tetragonal K4NiO4 (P42/nmc); r2SCAN+U; electron effective mass for density of states calculations: 12 m0; NC (300 K): 1.1e+21 cm^-3; energy of the next same-spin conduction band above the lowest conduction band: 0.90 eV; hole density-of-states effective mass: 22 m0; valence band effective density of states Nv at room temperature: 2.6e+21 cm^-3; splitting between the top valence band and the next same-spin band: 0.15 eV
Cs4AmO6 (R-3c); r²SCAN; electron effective mass for density of states calculations: 13 m0; NC (300 K): 1.2e+21 cm^-3; energy of the next same-spin conduction band above the lowest conduction band: 0.00 eV; separation between Ec↑ and Ec↓: 0.24 eV; effective mass of a hole (m*h): 3.0 m0; hole density-of-states effective mass: 3.4 m0
K7(O2)6Cl (R-3); r²SCAN; electron effective mass for density of states calculations: 7.7 m0; NC (300 K): 5.3e+20 cm^-3; energy of the next same-spin conduction band above the lowest conduction band: 0.00 eV; separation between Ec↑ and Ec↓: 3.85 eV; effective mass of a hole (m*h): 25 m0; hole density-of-states effective mass: 20 m0
monoclinic Na2CaPuSe4 (P2/m); r2SCAN+rVV10; electron effective mass for density of states calculations: 14 m0; NC (300 K): 1.4e+21 cm^-3; energy of the next same-spin conduction band above the lowest conduction band: 0.02 eV; effective mass of a hole (m*h): 3.2 m0; hole density-of-states effective mass: 3.4 m0; valence band effective density of states Nv at room temperature: 1.6e+20 cm^-3
orthorhombic BaPdCl4 (Pbcn); r2SCAN+rVV10; electron effective mass for density of states calculations: 1.5 m0; NC (300 K): 4.5e+19 cm^-3; splitting between the lowest and second-lowest conduction bands: 0.16 eV; effective mass of a hole (m*h): 3.3 m0; hole density-of-states effective mass: 5.0 m0; valence band effective density of states Nv at room temperature: 2.8e+20 cm^-3
tetragonal LiNiInF6 (P42nm); r2SCAN+U; electron effective mass for density of states calculations: 0.59 m0; NC (300 K): 1.1e+19 cm^-3; energy of the next same-spin conduction band above the lowest conduction band: 0.69 eV; hole density-of-states effective mass: 35 m0; valence band effective density of states Nv at room temperature: 5.3e+21 cm^-3; splitting between the top valence band and the next same-spin band: 0.00 eV
monoclinic Li5AmO5 (C2/m); r²SCAN; electron effective mass for density of states calculations: 7.9 m0; NC (300 K): 5.6e+20 cm^-3; energy of the next same-spin conduction band above the lowest conduction band: 0.21 eV; effective mass of a hole (m*h): 10 m0; hole density-of-states effective mass: 11 m0; valence band effective density of states Nv at room temperature: 9.2e+20 cm^-3
trigonal Li2EuSiO4 (P3121); r²SCAN; electron effective mass for density of states calculations: 0.41 m0; NC (300 K): 6.6e+18 cm^-3; energy of the next same-spin conduction band above the lowest conduction band: 0.39 eV; separation between Ec↑ and Ec↓: 0.41 eV; hole density-of-states effective mass: 43 m0; valence band effective density of states Nv at room temperature: 7.1e+21 cm^-3